Formula, Space group, System, Theory, Remark, Formation energy [eV]
Mn3NiF8, P2/m, "neutral Ni-on-Mn antisite defect (site 2 of 2), 24-atom supercell, elemental reference states", PBEsol, doubtful, 1.7
WMoSe3Te, P3m1, "neutral Se-on-W antisite defect, 24-atom supercell, elemental reference states", r2SCAN+rVV10, doubtful: it includes the strain energy of another functional's geometry, 4.0